First-principles data

When Mg2TeSe in P-4m2 is calculated with PBEsol, the transverse speed of sound in a polycrystal is 1.911 km/s and the elastic Debye temperature is 207.0 K.
We ran PBEsol on MgCd3Pd6Si2 in R3m and found that its transverse speed of sound in a polycrystal is 2.496 km/s and its elastic Debye temperature is 330.5 K.